DFT results

monoclinic ordered TiTa₀.₅Nb₀.₅Co₂Al₂ (No. 8), +3% equibiaxial strain in (001) by DFT (PBEsol) → volume 14.0 Å³ per atom
BaAlGeH (P3m1) by DFT-LDA → hole mass (harmonic mean over directions) 0.633 m_e
monoclinic AgZn₂AlSe₄ (No. 6) by DFT (PBEsol) → shear modulus (Hill average) 20.16 GPa, Young's modulus (Hill average) 54.40 GPa, Poisson's ratio (Hill average) 0.349, longitudinal speed of sound in a polycrystal 4.106 km/s, transverse speed of sound in a polycrystal 1.978 km/s, elastic Debye temperature 231.4 K
KO (P63/mmc) by GW (G0W0 from PBE) → calculated smallest direct gap 5.090 eV